Computed values

(10$\bar{1}$0)-oriented wurtzite gallium(III) arsenide surface (P6$_{3}$mc), film 13.9 angstroms in thickness
functional: PBE+D3(BJ)
ionization energy: 4.84 eV
experiment: GaAs (F-43m): ionisation energy 5.5 eV (photoemission threshold)

(100)-oriented beta-NaFeO2-type zinc germanium nitride surface, film 10.9 angstroms in thickness
functional: PBEsol
ionization energy: 5.55 eV

InGaSSe, neutral missing Se atom in a sheet, 36-atom supercell
functional: vdW-DF-C09
remark: doubtful
ionization energy: 5.41 eV

(010)-oriented Ge$_{3}$Si$_{6}$C surface (Cm), film 3.8 angstroms in thickness
functional: PBEsol
ionization energy: 5.12 eV

In$_{2}$TeSe (R3m), nanosheet, thickness 1 layer
functional: r²SCAN+D3(BJ)
remark: doubtful
ionization energy: 5.62 eV

(100)-oriented BeAgGaS$_{3}$ surface (P$\bar{1}$), film 14.6 angstroms in thickness
functional: HSE06@PBE
ionization energy: 6.83 eV

Sb$_{4}$SeTe$_{5}$ (C2/m), nanosheet, 2-layer slab
functional: PBEsol+D3
ionization energy: 4.85 eV

(100)-oriented Al$_{5}$PAs$_{4}$ surface (I$\bar{4}$), film 4.5 angstroms in thickness
functional: PBEsol
ionization energy: 5.61 eV

MoSSe, neutral missing S atom in a sheet, 36-atom supercell
functional: PBEsol
remark: doubtful
ionization energy: 5.86 eV

(010)-oriented Na$_{5}$LiC$_{6}$ surface (Imm2), film 12.1 angstroms in thickness
functional: LDA
ionization energy: 4.93 eV

Ga$_{2}$SeS (R3m), nanosheet, 3-layer slab
functional: PBE+D3(BJ)
remark: doubtful
ionization energy: 5.10 eV

(100)-oriented aluminium tantalate surface (C2/m), film 5.8 angstroms in thickness
functional: HSE06@PBE
ionization energy: 8.86 eV

(11$\bar{2}$0)-oriented GaAlP$_{2}$ surface (R3m), film 7.8 angstroms in thickness
functional: RPBE
ionization energy: 5.43 eV

(110)-oriented chalcopyrite copper gallium telluride surface, film 4.2 angstroms in thickness
functional: r2SCAN
ionization energy: 5.14 eV

InAlAsSb (P2221), (110) surface, 13.1 Å film
functional: PBE
ionization energy: 4.87 eV

Al5PAs3Sb (R3m), (11-20) surface, 4.0 Å film
functional: PBEsol
ionization energy: 5.61 eV

(010)-oriented monoclinic sodium hydroxide surface, film 6.7 angstroms in thickness
functional: PBE
ionization energy: 4.05 eV

(11$\bar{2}$0)-oriented CuPt-ordered GaAlAs$_{2}$ surface, film 4.1 angstroms in thickness
functional: HSE06@PBE
ionization energy: 5.83 eV

cadmoselite (cadmium selenide), (10$\bar{1}$0) surface, film 3.8 angstroms in thickness
functional: r2SCAN
ionization energy: 5.86 eV
experiment: CdSe (P63mc): ionisation energy 6.65 eV

(11$\bar{2}$0)-oriented Ca$_{2}$SeTe surface (R$\bar{3}$m), film 6.5 angstroms in thickness
functional: LDA
ionization energy: 3.83 eV

(110)-oriented indium(III) antimonide-I surface, film 9.2 angstroms in thickness
functional: PBE
ionization energy: 4.54 eV
experiment: ionisation energy 4.77 eV (single crystal, (110) face, 300 K, p-type, 5e14 cm-3, photoelectric emission)

LaBiO$_{2}$I$_{2}$, Bi-site As in a sheet, 1 in every 4 substituted
functional: PBEsol
remark: doubtful
ionization energy: 6.50 eV

SnO2 (P3221), (0001) surface, 8.5 Å film
functional: r2SCAN
ionization energy: 7.90 eV
experiment: SnO2 (P42/mnm): ionisation energy 8.6 eV

TiGeO4 (Cmmm), (010) surface, 9.8 Å film
functional: vdW-DF2
ionization energy: 7.72 eV